DFT results

Crystal & System & Functional & Remark & Ground-state QTAIM charge of Hf [e] & Q_Bader of Hf (final state, incl. core-hole charge) [e] \\
\hline
amorphous HfO2 with 6.7 F atoms/nm² & surface Hf atom (bonded to 5 O and F, and to Cl of the adsorbate; 3.4 Å below the adsorbate-free surface's top heavy atom) beside intact adsorbed TaCl5, adsorbate coverage of 0.84 per nm² & r2SCAN on r2SCAN+rVV10 geometries & one small patch, and a learned potential made the glass; the surface is metastable, as it has a lower form & 2.62 & 2.76 \\